Simulation summary

Compound  Symmetry  Case  Functional  Remark  Result
anatase polymorph of TiO2 with 1 Y and 1 Sb incorporated substitutionally at Ti sites for every 16 formula units  -  space group C2, fully optimized lattice, most stable atomic arrangement found, axes referred to ideal anatase with a ≤ b  DFT (LDA)  not checked against measurements; includes local shifts around the defects  mean polar displacement of Ti along a 0.006 Å; mean polar displacement of Ti along b 0.006 Å; mean polar displacement of Ti along c 0.000 Å
WSi2(112) surface reaction WOCl4* → WCl4* + O* (tetragonal structure, Si-terminated slab, 14.5 at./nm² of preadsorbed Si)  -  lateral cell area: 1.24 nm²  rev-vdW-DF2  this method missed its lab check on clean surfaces' barriers; the barrier may be too high, as the path starts above the reactants' lowest state; the saddle has no imaginary mode on a rigid slab; the search may have missed a lower arrangement of the layer; the clean surface was searched harder than the layer; further bonds break past the saddle  energy of the transition state less that on the clean surface, both relative to the gas -0.10 eV
clean anatase TiO2 (101) slab  -  reaction Ti* + Hacnac(g) → Ti(acnac)* + H* (on O) (acnac = 4-iminopent-2-en-2-olate) at a top Ti atom (originally bonded to 5 O), A = 1.55 nm² per surface cell  RPBE//r²SCAN+rVV10  not checked against measurements; a state may be metastable  reaction energy of the ligand's uptake 0.27 eV
amorphous In-Ga-Zn oxide (In:Ga:Zn = 10:1:1)  -  O atom (bonded to 3 In and 1 Ga; to 2 In and 1 Ga without the defect; 2.65 Å from the defect) at interstitial H (charge -1; as a hydroxyl; nearest metals Ga at 2.4 Å, In at 2.6 Å, In at 2.7 Å, In at 2.7 Å and In at 3.2 Å)  HSE06 on r²SCAN geometries  such values missed their lab check; a learned potential made the glass; metals trap two of the electrons, and in HSE06 such forms are almost never as stable as charge +1; includes a lasting rearrangement of the glass  quadrupole coupling C_Q of ¹⁷O 3.15 MHz
amorphous In-Ga-O with In:Ga = 2:1  -  O atom (bonded to 3 In; 3.00 Å from the defect) at interstitial H (charge +1; as a hydroxyl; nearest metals In at 2.6 Å, Ga at 2.6 Å, In at 2.7 Å, In at 2.8 Å and In at 3.5 Å)  DFT-r2SCAN  such values missed their lab check; a learned potential made the glass  quadrupole coupling C_Q of ¹⁷O 2.66 MHz; field-gradient asymmetry η 0.10
an O vacancy near the interface of amorphous Al2O3 on monolayer MoS2  -  6.2 Å into the amorphous Al2O3 from interface 1, at a site bonded to 3 Al  HSE06+D3(BJ)  one site in one model; one charge is only metastable; this method missed its lab check  transition level above valence band of monolayer MoS2 (+1/0) 2.50 eV; transition level below conduction band of monolayer MoS2 (+1/0) -0.38 eV; transition level above valence band of amorphous Al2O3 (+1/0) 3.32 eV; transition level below conduction band of amorphous Al2O3 (+1/0) 2.12 eV
YCoSi2  Cmcm  monocrystalline with (100) top facet, current flow along [001], zero surface specularity  r²SCAN + a Boltzmann size-effect model  not checked against measurements; its bulk resistivity comes from a calculation that missed its lab check  square-wire resistivity at 295 K (5 nm wide) 26.2 μΩ cm; square-wire resistivity at 295 K (10 nm wide) 21.0 μΩ cm; square-wire resistivity at 295 K (20 nm wide) 18.3 μΩ cm
SiF3 adsorbed on Rh(100)  -  -  optB88-vdW//rev-vdW-DF2  the same calculation in rev-vdW-DF2 missed its lab check  formation energy (against HF(g), SiH4(g) and H2(g)) -5.18 eV
bixbyite In2O3  Ia-3  vanadium-for-In substitution, charge 0, spin 1, on the In site with 6 O at a mean 2.19 Å, about C2 symmetry, nucleus: V with 6 O at 2.02 to 2.15 Å, part of the defect and with the most spin  DFT-HSE06  transition-metal guests' couplings missed their lab check; the orbital term is left out, and may be large  principal ⁵¹V hyperfine value (smallest in size) -90.2 MHz; principal ⁵¹V hyperfine value (middle in size) -137 MHz; principal ⁵¹V hyperfine value (largest in size) -163 MHz; core-polarization part of the isotropic ⁵¹V hyperfine coupling -241 MHz
wurtzite AlN  P63mc  Li_{Al}–Y_{Al} pair, charge -1, spin 1/2, about Cs symmetry, nucleus: N with 4 Al at 1.89 to 1.91 Å, 2.95 Å from the atom with the most spin, mean of 2 alike  DFT-HSE06  -  net p spin on the atom (in its PAW sphere) 0.022 electrons
CH2CCH* → CHCCH* + H* on N/Ti-terminated TiN(100)  -  -  harmonic transition-state theory on rev-vdW-DF2  this method missed its lab check on barriers  log10 of the forward rate constant in s⁻¹ (200 °C) -5.9; log10 of the forward rate constant in s⁻¹ (300 °C) -2.6; log10 of the forward rate constant in s⁻¹ (400 °C) -0.3; log10 of the backward rate constant in s⁻¹ (300 °C, per site at unit coverages) 7.7
bare Si0.5Ge0.5(100), with buckled dimers (p(2×2))  -  O atom (bonded to C, and to Si of the surface) of intact adsorbed CO2, coverage 0.82 per nm²  HSE06 ΔSCF on r²SCAN+rVV10 geometries  not checked against measurements; one random arrangement of the alloy  core-level O 1s binding-energy shift (relative to O bonded to C in gaseous CO2) -5.01 eV
diamond-cubic Ge  Fd-3m  Ir on Ge's site, in its lowest form at each charge  DD-r²SCAN  -  lowest principal value of the elastic dipole (positive if it expands the crystal) (charge 0) -4.2 eV; middle principal value of the elastic dipole (positive if it expands the crystal) (charge 0) -3.3 eV; highest principal value of the elastic dipole (positive if it expands the crystal) (charge 0) 3.6 eV
amorphous Si3N4 slab terminated by NH2 (4.3 nm⁻²) and NH (4.3 nm⁻²)  -  reacted 2,2,6,6-tetramethyl-3,5-heptanedione (enol) (inserted into a surface Si-N bond), at a coverage of 0.43/nm²  r²SCAN on r²SCAN+rVV10 geometries  one small patch, and a learned potential made the glass; the surface is metastable, as it has a lower form; other products may be lower  shift of the vacuum level by the adsorbate (relative to the adsorbate-free surface) 0.19 eV
an N vacancy with added 2 H near the interface of Si3N4 on the polar faces of GaN  -  6.0 Å into the GaN from interface 2, the N face, (000-1), of GaN against Si3N4  TASK  one site in one model; shallow levels aren't counted; its depth differs with its charge  stable charge with the Fermi level at the VBM of GaN 3 e; stable charge with the Fermi level at the CBM of GaN -1 e
hexagonal La2O3  -  Sb_{La} defect, total spin moment of 1 μB in the -1 charge state and 0 μB in the -2 charge state, with a metastable structure in the -2 charge state  DFT-HSE06  one charge is never the lowest (negative U); the host also self-traps holes; such values missed their lab check  emission width at 0 K (hole capture at charge -2) 0.44 eV